r2SCAN meta-GGA run on polar orthorhombic (Pca21) HfO2 with Sc on 6.25% of the cation sites and compensating vacancies on 1.56% of the O sites, (001) film at 0% biaxial strain, one quasi-random Hf30Sc2O63 cell (remark: not checked against measurements) finished: calculated band gap (counting any defect levels) = 3.99 eV
transition-state theory on rev-vdW-DF2//r2SCAN+rVV10 run on bare C54-phase TiSi2(001), tricarbonyl(trimethylenemethane)ruthenium adsorbed on a full inhibitor layer of acetic acid (bound by AcOH → C2H3O2* + H*; 3.2 per nm²), 1.57 nm² supercell, gas pressure 10 Pa (remark: not checked against measurements; the slab has a lower form; with estimated vibrations) finished: log10 of the equilibrium fractional coverage by the intact molecule, ignoring reactions (250 °C) = -10.4
DFT (PBEsol) run on a single Ru adatom on bare AlN(10-10) (remark: the same calculation in r2SCAN+rVV10 missed its lab check on barriers; assumes that the spin changes freely along the path; functionals disagree on its spin) finished: hopping diffusion barrier in the second easiest direction = 1.630 eV
rev-vdW-DF2 on r2SCAN+rVV10 geometries run on a-SiC:H (42 at.% H, Si40C44H60), reaction Si-H + HF → Si-F + H2 of one molecule with one Si-H bond, cleavage of one typical 1.49 Å bond between the attacked Si (bonded to 2 H, 2 C) and H (bonded to 1 Si) (remark: not checked against measurements; the glass is a bond-switching model) finished: energy of the molecule beside the bond before it reacts (relative to the free gas and the empty glass) = -0.35 eV
HSE06 ΔSCF on r2SCAN+rVV10 geometries run on clean surface of InGaZnO4 in the amorphous phase, In atom (bonded to 2 C and N, and to O of the surface) of intact adsorbed (3-dimethylaminopropyl)dimethylindium, surface coverage 0.86 nm⁻² (remark: its lab check passed, but had no case like this; one small patch, and a learned potential made the glass; partly dissociated, with a bond stretched by over 18%; at best metastable, as a reacted form is lower) finished: core-level In 3d5/2 binding-energy shift (relative to the substrate's own line) = 0.37 eV
rev-vdW-DF2//r2SCAN+rVV10 run on amorphous HfO2 with 6.7 OH per nm², 3-hexyne adsorbed, 1.19 nm² cell (remark: not checked against measurements; one patch of a glass that a learned potential made) finished: molecular adsorption energy (negative if bound) = -0.77 eV
RPBE at r2SCAN's lattice run on α-quartz SiO2 (space group P3221), As on Si's site next to C on Si's site, charge +1, C1 symmetry, local vibrational mode: the highest of 2 (remark: its lab check passed, but had no case like this) finished: harmonic wavenumber = 1455 cm-1
r2SCAN meta-GGA run on hafnon (HfSiO4), H interstitial, total magnetization (μB): 0 for q = +1, 1 for q = 0 (remark: one charge is never the lowest (negative U); the carrier changes its orbital on the way; one vibration describes it poorly; from an extrapolated curve; such barriers missed their lab check, and real ones can be far lower) finished: classical capture barrier from the configuration-coordinate curves (electron capture at charge +1) = 0.72 eV, Marcus capture barrier (electron capture at charge +1) = 0.54 eV, Marcus capture barrier (hole capture at charge 0) = 0.12 eV
optB88-vdW//rev-vdW-DF2 run on surface reaction SiF2I* → SiF2* + I* on the Si-terminated MnP-type RhSi(011) surface (axes b < a < c) (remark: not checked against measurements) finished: reaction energy (each species adsorbed separately) = -0.41 eV
HSE06 hybrid DFT run on orthorhombic Si2N2O (space group Cmc21, No. 36), Ti at the Si position, charge -1, spin 1/2, about C1 symmetry, nucleus: N with 2 Si at 1.67 Å and 1 Ti at 1.97 Å, 1.97 Å from the atom with the most spin finished: isotropic ¹⁴N hyperfine coupling a = -5.27 MHz, axial ¹⁴N hyperfine coupling b (A∥ = a + 2b) = 0.89 MHz, quadrupole coupling eQVzz/h of ¹⁴N = 1.11 MHz, field-gradient asymmetry η = 0.13, net spin on the atom (in its Voronoi cell) = 0.024 electrons, net s spin on the atom (in its PAW sphere) = -0.002 electrons
scalar-relativistic Hartree-Fock run on rhodium–cesium neutral-atom pair in isolation, collision: head-on, energy: CM frame, electronic state: lowest found (remark: not checked against measurements) finished: distance of closest approach (at 3 eV) = 2.112 Å, distance of closest approach (at 10 eV) = 1.765 Å, distance of closest approach (at 30 eV) = 1.507 Å, distance of closest approach (at 100 eV) = 1.231 Å, distance of closest approach (at 300 eV) = 0.988 Å, distance of closest approach (at 1000 eV) = 0.724 Å
RPBE//r2SCAN+rVV10 run on unpassivated, adsorbate-free Si(001) surface, 2×1, reaction C2H2(g) → C2H2* (addition to dangling bonds; one C atom bonds to each site) at the two atoms of one dimer (bare Ge and bare Ge), surface supercell of 2.36 nm² (remark: r2SCAN+rVV10 missed its lab check on barriers) finished: activation barrier (from the adsorbed state) = 0.22 eV, transition-state energy (relative to the separated reactants) = 0.13 eV, reverse barrier = 1.37 eV
DFT-LDA run on wurtzite AlN with Be on 12.5% of the cation sites and Ge on 12.5% of the cation sites, stress-free, one quasi-random Al36Be6Ge6N48 cell, single domain (remark: not checked against measurements) finished: elastic constant C11 = 390 GPa, elastic constant C12 = 136 GPa, elastic constant C13 = 107 GPa, elastic constant C33 = 370 GPa, elastic constant C44 = 113 GPa
PBE0-D3(BJ)//ωB97X-D3(BJ) run on gas-phase dissociative ionization e⁻ + MgH(NHMe) → Mg(NHMe)⁺ + H + 2 e⁻ (remark: not checked against measurements) finished: thermochemical threshold energy at 0 K = 9.90 eV
r2SCAN+rVV10//rev-vdW-DF2 run on acac* + CH3OH* → Hacac* + CH3O* on Ni(111), Hacac: acetylacetone (enol), acac: acetylacetonate (remark: not checked against measurements) finished: reaction energy (each species adsorbed separately) = -0.11 eV
RPBE//r2SCAN+rVV10 run on H-covered 4H-SiC(0001), neutral B atom on C's site, 0.98 nm² cell (remark: r2SCAN+rVV10 missed its lab check) finished: segregation energy from the sixth atomic layer to the second atomic layer (negative if favourable) = -0.01 eV, segregation energy from the sixth atomic layer to the fourth atomic layer (negative if favourable) = 0.05 eV
DFT (PBEsol) run on F interstitial solute at the Sigma 3 (111) symmetric tilt grain boundary with [1-10] tilt axis in CsCl-type IrAl, one solute per 0.62 nm² of boundary area (remark: not checked against measurements) finished: segregation energy from an interstitial site in bulk IrAl (negative if bound) (most stable site) = -2.87 eV
ωB97M(2)//PBE0-D3(BJ) run on gas-phase reaction BMe2(StBu) → BMe2 + StBu (remark: not checked against measurements) finished: bond dissociation enthalpy at 298 K = 443.2 kJ/mol
harmonic transition-state theory on optB88-vdW//rev-vdW-DF2 run on the reaction CH3C* → CH3* + C* on Co(0001) (remark: the same calculation in rev-vdW-DF2 missed its lab check on barriers) finished: log10 of the forward rate constant in s⁻¹ (200 °C) = -5.2, log10 of the forward rate constant in s⁻¹ (300 °C) = -2.0, log10 of the forward rate constant in s⁻¹ (400 °C) = 0.2, log10 of the backward rate constant in s⁻¹ (300 °C, per site at unit coverages) = 5.0
harmonic transition-state theory on RPBE//rev-vdW-DF2 run on reaction Ni(acac)2* → Ni(acac)* + acac* on Ni/Si-terminated NiSi(111) precovered with 1.3 acac per nm², 1.54 nm² cell, acac: acetylacetonate (remark: the saddle has no imaginary mode on a rigid slab; may be too fast, as any rise to the separated fragments isn't counted; DFT didn't follow the whole path) finished: log10 of the reaction probability per collision from the gas (300 °C, if the layer doesn't block it) = -17.0
PBEsol ΔSCF on r2SCAN+rVV10 geometries run on clean TiN(100) surface, surface N atom (bonded to 5 Ti, and to Hf of the adsorbate; 0.1 Å above the adsorbate-free surface's top heavy atom) beside the adsorbed product of the step HfCl4 → HfCl3* + Cl*, surface coverage 0.86 nm⁻² (remark: its lab check passed, but had no case like this; the program warned about the relaxation's electronic state; the product may have lower forms) finished: core-level N 1s binding energy (from the Fermi level, calibrated to one measured line) = 397.87 eV, core-level N 1s binding-energy shift (relative to the substrate's own line) = 0.44 eV
r2SCAN meta-GGA run on zinc at the coincidence-lattice interface of ruthenium (0001) with the nitrogen-terminated (111) face of TiN, one solute atom per 1.01 nm², with TiN strained 0.3% and 0.3% to fit a 16:13 surface-cell match at 13.9° rotation (remark: not checked against measurements; an idealized interface, with no sites tried inside the TiN) finished: free-surface segregation energy from a substitutional site in bulk Ru (negative if bound) (solute on the Ru fracture surface) = -1.22 eV
ωB97M-V//ωB97X-D3(BJ) run on gaseous RhF(NH2)⁻, triplet, anion of: amidofluororhodium (remark: the singlet is spin-contaminated, so the true gap is probably about twice this) finished: electronic energy of the singlet relative to the triplet = 0.24 eV
r2SCAN+rVV10 run on amorphous Si3N4 (NH2: 4.3 nm⁻², NH: 4.3 nm⁻²), surface N atom (bonded to H and 2 Si, and to Al of the adsorbate; 0.9 Å below the adsorbate-free surface's top heavy atom) beside intact adsorbed AlMe2Cl, surface coverage 0.86 nm⁻² (remark: one small patch, and a learned potential made the glass; the surface is metastable, as it has a lower form) finished: bond length N-H = 1.03 Å, shortest bond length N-Si = 1.82 Å, longest bond length N-Si = 1.83 Å, bond length N-Al (to the adsorbate) = 1.97 Å
ωB97X-D3(BJ) run on gaseous TiCp(OMe)3⁺, doublet, cation of: (cyclopentadienyl)trimethoxotitanium finished: zero-point energy = 5.686 eV
r2SCAN-D4//ωB97X-D3(BJ) run on gas-phase dissociative ionization e⁻ + ZnCl(dmae) → ZnCl⁺ + dmae + 2 e⁻, dmae: 2-dimethylaminoethoxo (remark: not checked against measurements) finished: thermochemical threshold energy at 0 K = 13.02 eV
harmonic transition-state theory on r2SCAN+rVV10//rev-vdW-DF2 run on the reaction Cu(iPr-amd)* → Cu* + iPr-amd* on Al-terminated θ-CuAl2(001) precovered with 21.9 Cu per nm², 1.83 nm² cell, iPr-amd: N,N'-diisopropylacetamidinate (remark: the same calculation in rev-vdW-DF2 missed its lab check on clean surfaces' barriers; the surface itself rearranges; the layer rearranges into a lower form than its reference; the saddle has no imaginary mode on a rigid slab; counts from the reactant's rearranged layer; the layer is metastable; may be too fast, as any rise to the separated fragments isn't counted) finished: log10 of the forward rate constant in s⁻¹ (200 °C) = 10.4, log10 of the forward rate constant in s⁻¹ (300 °C) = 10.8, log10 of the forward rate constant in s⁻¹ (400 °C) = 11.0
PBE0-D3(BJ)//ωB97X-D3(BJ) run on gas-phase ion-pair formation e⁻ + ZrF4(NHMe2) → ZrF4⁻ + HNMe2⁺ + e⁻ (remark: not checked against measurements) finished: thermochemical threshold energy at 0 K = 8.57 eV
HSE06 on HSE06+D3(BJ) geometries run on a-HfO2 on monolayer WS2, Hf atom (bonded to 5 O at 1.99 to 2.13 Å; 2.1 Å into the amorphous HfO2 from the interface) in a stack (remark: one small model of the interface) finished: intrinsic-atomic-orbital (IAO) charge of Hf (ground state) = 1.54 e
optB86b-vdW on r2SCAN geometries run on tetragonal TiAlN2 (space group I41/amd, No. 141), vacancy-mediated Au diffusion, atomically ordered alloy, impurity substituting for nitrogen and paired with a vacant nitrogen site (remark: not checked against measurements; activation energies built on it missed their lab check) finished: migration barrier (within the (001) plane) = 3.50 eV, upper bound on the migration barrier (in all three dimensions) = 3.87 eV, top of the highest hop in which the guest moves (above the lowest guest-vacancy pair) = 1.99 eV
detailed balance with unit sticking on optB88-vdW//rev-vdW-DF2 run on surface-bound SiH3N(CH3)2 on IrSi (011) in the b < a < c axis setting, Si-terminated (remark: the same calculation in rev-vdW-DF2 missed its lab check on binding energies; a pose with a barely broken bond is lower; some starts fell apart, so it may be short-lived) finished: log10 of the desorption rate constant in s⁻¹ (200 °C) = 2.9, log10 of the desorption rate constant in s⁻¹ (300 °C) = 5.5, log10 of the desorption rate constant in s⁻¹ (400 °C) = 7.2
r2SCAN+rVV10 run on short-circuited capacitor of tetragonal P4mm BaTiO3(001) with VN(001) electrodes, 17 cation planes thick, ending in TiO2, rock-salt VN strained to fit the film, abrupt single-domain model, planes counted from the interface that the polarization points away from (remark: not checked against measurements) finished: out-of-plane polar cation-anion offset in cation plane 7 = 0.14 Å, out-of-plane polar cation-anion offset in cation plane 8 = 0.12 Å, out-of-plane polar cation-anion offset in cation plane 9 = 0.13 Å, out-of-plane polar cation-anion offset in cation plane 10 = 0.11 Å, out-of-plane polar cation-anion offset in cation plane 11 = 0.13 Å, out-of-plane polar cation-anion offset in cation plane 12 = 0.10 Å